According to r2SCAN, the triclinic Mg8Mo16O55Te (0 0 1) surface (space group P1, no. 1) has a surface energy per unit area of 0.2 J/m^2.
At the r2SCAN level, tetragonal Si39C41 (space group I-4, no. 82) shows a heat of formation of -0.3 eV atom⁻¹.
According to r2SCAN+rVV10, orthorhombic Li2HgCl4 (space group Imma, no. 74) has a K_0 of 31 GPa.
At the derived from HSE06, and from the study of self-trapping (r2SCAN, with the carrier's self-interaction removed), with any spin-orbit correction level, trigonal NaMgAlH6 (space group P-31c, no. 163) shows a calculated separation of the self-trapped hole level from the CBM (any SOC correction included in the gap) of 2.70 eV.
At the r2SCAN level, triclinic Pb8Zr7TcO23F (space group P1, no. 1) shows a density ρ of 7.99 g/cm^3 and an energy of cohesion of 5.91 eV atom⁻¹.
According to HSE06, rhombohedral Ba3Al2Te6 (space group R-3c, no. 167) has a calculated lowest direct bandgap of 2.62 eV and a density ρ of 4.60 g/cm^3.
According to r2SCAN, cubic Sc9Co3Sn4 (space group Pm-3m, no. 221) has a largest atomic magnetic moment of 1.89 μ_B, a magnetisation μ_0M of 0.04 T, an abs(P(E_F)) of 19 % and an E(lowest non-FM order) − E(FM) of -76 meV per magnetic atom.
At the derived from the study of a defect (r2SCAN, against HSE06's band edges), and from the study of self-trapping (r2SCAN, with the carrier's self-interaction removed) level, hexagonal BaTm2O4 (space group P-6, no. 174) shows a hole-to-proton replacement energy of -1.00 eV.
At the r2SCAN level, cubic Mg2Pt6B (space group Fm-3m, no. 225) shows a heat of formation of -0.7 eV atom⁻¹.
According to r2SCAN, the orthorhombic TiRhSi (0 1 2) surface (space group Pnma, no. 62) has a surface energy per unit area of 2.3 J/m^2.
At the r2SCAN level, the tetragonal NaGaSe2 (1 0 1) surface (space group I-42d, no. 122) shows a surface energy per unit area of 0.4 J/m^2.
According to r2SCAN, tetragonal CaNiGa (space group P4/nmm, no. 129) has a density ρ of 4.70 g/cm^3, a signed distance to the hull of all other phases (positive above) of 26 meV per atom, an energy of cohesion of 3.64 eV atom⁻¹ and a total DOS at the Fermi energy of 0.72 per eV per atom.